DFT results

* an interstitial O2 molecule in amorphous In-Ga oxide (In:Ga = 3:1), Fermi level at the conduction band minimum, against O2 gas: HSE06 (remark: a learned potential made the glass; not checked against measurements, and a related check on crystals missed; without dispersion) standard deviation over sites beside voids of the formation energy (charge 0) 0.24 eV, standard deviation over sites beside voids of the formation energy (charge -1) 0.31 eV, standard deviation over sites beside voids of the formation energy (charge -2) 0.24 eV